formula, symmetry, case, method, result
MnCo2, "Fd-3m, no. 227", with the lattice vectors of TiCo2, PET-OMat-S (machine-learned potential), VRH shear modulus G 51.61 GPa; E_VRH 139.9 GPa; elastic tensor component C11 200.3 GPa; elastic tensor component C12 141.0 GPa; elastic tensor component C44 74.74 GPa; Poisson's ratio from the Hill-averaged bulk and shear moduli 0.355
Mg3SnSeTe3, R3m, -, MACE-MPA-0 (machine-learned potential), VRH shear modulus G 23.02 GPa; E_VRH 58.46 GPa; elastic tensor component C11 70.82 GPa; elastic tensor component C12 27.85 GPa; elastic tensor component C13 28.03 GPa; elastic tensor component C33 71.20 GPa
BaAu, Pm-3m, -, PET-MAD-S 1.6 (machine-learned potential), VRH shear modulus G 19.70 GPa; E_VRH 51.04 GPa; energy per atom referenced to the Pnma structure 0.06 meV per atom; Poisson's ratio from the Hill-averaged bulk and shear moduli 0.296; longitudinal wave speed cL in a polycrystal 2.776 km/s; transverse acoustic velocity vT in polycrystalline form 1.495 km/s
ordered Mo0.75W0.25Te2, "Imm2, no. 44", -, rev-vdW-DF2, VRH shear modulus G 27.61 GPa; E_VRH 67.03 GPa; Poisson's ratio from the Hill-averaged bulk and shear moduli 0.214
Pb2ZrO6, "P-3m1, no. 164", -, MACE-MPA-0 (machine-learned potential), VRH shear modulus G 46.88 GPa; E_VRH 118.9 GPa; elastic tensor component C11 184.7 GPa; elastic tensor component C12 73.13 GPa; elastic tensor component C13 66.27 GPa; elastic tensor component C33 77.78 GPa
V2RuPt, "Cmmm, no. 65", -, SevenNet-0 (machine-learned potential), VRH shear modulus G 45.39 GPa; E_VRH 128.5 GPa; Poisson's ratio from the Hill-averaged bulk and shear moduli 0.415; longitudinal wave speed cL in a polycrystal 5.160 km/s; transverse acoustic velocity vT in polycrystalline form 1.965 km/s; Debye characteristic temperature from elastic data 275.0 K
In4GeSb2Te, "I-42m, no. 121", -, PET-OMAD-S+D3(BJ) (machine-learned potential), VRH shear modulus G 16.69 GPa; E_VRH 44.67 GPa; elastic tensor component C11 59.65 GPa; elastic tensor component C12 39.08 GPa; elastic tensor component C13 39.14 GPa; elastic tensor component C33 59.25 GPa
Hf4BC3, "Pm-3m, no. 221", -, PET-MAD-S 1.6 (machine-learned potential), VRH shear modulus G 158.2 GPa; E_VRH 375.1 GPa; elastic tensor component C11 441.9 GPa; elastic tensor component C12 77.47 GPa; elastic tensor component C44 143.9 GPa; Poisson's ratio from the Hill-averaged bulk and shear moduli 0.186